First-principles data

Calculations on hexagonal MoTe₂(0001) grown on NdSe₂(100) with r2SCAN+rVV10 yield a work of separation (WoS) of 0.303 J/m2, a closest atomic contact across the interface of 3.79 Å and an interface dipole of -0.0976 eV. Calculations on c-BN(100) grown on RbAlF₄(001) with r2SCAN+rVV10 yield a work of separation (WoS) of 0.317 J/m2, a closest atomic contact across the interface of 3.07 Å and an interface dipole of 0.858 eV. With r2SCAN+rVV10, we obtain for Fm-3m NaCl(100) on Pnma BiCuS2(001) a work of separation (WoS) of 0.242 J/m2, a closest atomic contact across the interface of 2.94 Å and an interface dipole of -0.0886 eV. With r2SCAN+rVV10, we obtain for NaF(100) grown on CaBr₂(010) a work of separation (WoS) of 0.233 J/m2, a closest atomic contact across the interface of 2.27 Å and an interface dipole of -2.76 eV. Calculations on Na₂O(111) grown on RbHoO₂(10-11), coincidence cell 3 with r2SCAN+rVV10 yield a work of separation (WoS) of 0.433 J/m2, a closest atomic contact across the interface of 2.32 Å and an interface dipole of 1.42 eV. With r2SCAN+rVV10, we obtain for Ti₂GaN(0001) grown on Ag₂SO₄(001) (remark: this method failed a lab check: work of separation) a work of separation (WoS) of 2.84 J/m2. With r2SCAN+rVV10, we obtain for Ta₃N₅(110) grown on ZnPtF₆(01-12) a work of separation (WoS) of 1.01 J/m2, a closest atomic contact across the interface of 2.06 Å and an interface dipole of -2.15 eV. With r2SCAN+rVV10, we obtain for NaF(100) grown on ZnIn₂Te₄(001), coincidence cell 2 a work of separation (WoS) of 0.341 J/m2, a closest atomic contact across the interface of 2.21 Å and an interface dipole of -1.21 eV. With r2SCAN+rVV10, we obtain for Fe(110) grown on AlSb(110) (remark: this method failed a lab check: work of separation) a work of separation (WoS) of 2.27 J/m2. Calculations on NaF(100) grown on ferroelectric orthorhombic HfO₂(100) with r2SCAN+rVV10 yield a work of separation (WoS) of 0.853 J/m2, a closest atomic contact across the interface of 2.13 Å and an interface dipole of -2.63 eV. With r2SCAN+rVV10, we obtain for NdGa₂(10-12) grown on cubic SrZrO₃(100) (remark: this method failed a lab check: work of separation) a work of separation (WoS) of 2.00 J/m2. Calculations on Al(100) grown on ScB₁₂(100), coincidence cell 2 with r2SCAN+rVV10 yield a work of separation (WoS) of 2.61 J/m2, a closest atomic contact across the interface of 2.13 Å and a contact potential across the interface of -0.574 eV. Calculations on two-layer ZrNBr (bulk space group 59) with r2SCAN+rVV10 yield a reversible work of separation per unit interface area of 0.223 J/m2, a shear stiffness Ks of 15.8 GPa/nm and an interlayer gap d_gap (nucleus to nucleus) of 2.77 Å. Calculations on TaC(100) grown on VIr₃(110) with r2SCAN+rVV10 yield a work of separation (WoS) of 3.77 J/m2, a closest atomic contact across the interface of 2.11 Å and a contact potential across the interface of -1.01 eV. Calculations on P42/mnm MgF2(100) on P42/nmc HfO2(100), fit 2 with r2SCAN+rVV10 yield a work of separation (WoS) of 1.01 J/m2, a closest atomic contact across the interface of 1.92 Å and an interface dipole of 0.983 eV. With r2SCAN+rVV10, we obtain for Fm-3m CaF2(110) on Cmce KO(110) a work of separation (WoS) of 0.784 J/m2, a closest atomic contact across the interface of 2.23 Å and an interface dipole of 0.407 eV. Calculations on the SnP₂S₆ bilayer with r2SCAN+rVV10 (remark: this method failed a lab check: work of separation) yield a reversible work of separation per unit interface area of 0.242 J/m2. Calculations on Ar(100) grown on InBO₃(10-14) with r2SCAN+rVV10 yield a work of separation (WoS) of 0.172 J/m2, a closest atomic contact across the interface of 3.13 Å and an interface dipole of -0.407 eV. With r2SCAN+rVV10, we obtain for BaF₂(110) grown on BeO(11-20) a work of separation (WoS) of 0.533 J/m2, a closest atomic contact across the interface of 1.59 Å and an interface dipole of -1.90 eV. Calculations on Im-3m W(100) on Pm-3m Ni3Ge(100) with r2SCAN+rVV10 yield a work of separation (WoS) of 5.78 J/m2, a closest atomic contact across the interface of 2.33 Å and a contact potential across the interface of -0.720 eV. With r2SCAN+rVV10, we obtain for InF₃(01-12) grown on ZnGa₂O₄(111) a work of separation (WoS) of 0.699 J/m2, a closest atomic contact across the interface of 1.89 Å and an interface dipole of -0.479 eV. Calculations on GaSb(111)A grown on BaMg₂Bi₂(0001), coincidence cell 2 with r2SCAN+rVV10 yield a work of separation (WoS) of 0.843 J/m2, a closest atomic contact across the interface of 2.92 Å and an interface dipole of 0.527 eV. Calculations on LiBr(100) grown on KMgH₃(110), coincidence cell 2 with r2SCAN+rVV10 yield a work of separation (WoS) of 0.421 J/m2, a closest atomic contact across the interface of 1.91 Å and an interface dipole of 0.503 eV. With r2SCAN+rVV10, we obtain for NaBr(100) grown on CaMg₂N₂(0001) a work of separation (WoS) of 0.285 J/m2, a closest atomic contact across the interface of 2.90 Å and an interface dipole of -0.180 eV.